Calculated properties

*NH3 → *NH2 + *H on Mo(110) predosed with fluorine to 10.7 atoms nm⁻², 1.12 nm² cell | RPBE//rev-vdW-DF2 (remark: not checked against measurements; the layer has a lower arrangement that the search missed) | surface reaction energy ΔE, each adsorbate in its own cell: -0.33 eV
polar orthorhombic hafnium dioxide (Pca2_1, orthorhombic), substitutional Sr impurity at the Hf site, in its lowest form at each charge | HSE06 (remark: not checked against measurements) | change in charged-state formation energy at EF = VBM, q = -2, hydrostatic ΔV/V = -1.5%: 316 meV | change in charged-state formation energy at EF = VBM, q = -2, hydrostatic ΔV/V = +1.5%: -298 meV | change in defect formation energy at -2% biaxial strain in the (001) plane for charge state -2, with the Fermi level at the VBM: 488 meV | change in defect formation energy at +2% biaxial strain in the (001) plane for charge state -2, with the Fermi level at the VBM: -498 meV | ΔE^f (q = -2, EF = Ev, σ ∥ [100], ε = -1%): 37 meV | ΔE^f (q = -2, EF = Ev, σ ∥ [100], ε = +1%): -34 meV